Simulation summary

With PET-OMat-S (machine-learned potential), we obtain for TaNbMo2 (C2/m) a cell volume per atom of 17 Å3/atom.
Calculations on B2 NiAl (+2% [111] uniaxial strain, lateral dimensions fixed) with EAM (force field) yield a lowest optical phonon frequency at Γ (imaginary shown as negative) of 245.3 cm⁻¹.
Calculations on Cu₂AsBr (P3m1, trigonal) with PBE+D3(BJ) yield a unit cell dimension a of 3.944 Å, a cell length c of 17.99 Å, a D_calc of 5.795 g/cm³ and a ⟨d_NN⟩ of 2.405 Å.
With LDA+U, we obtain for NaFeNb₂O₆ (P4/mmm, tetragonal) (at 10 GPa) a net spin moment of 0.4 μ_B/atom.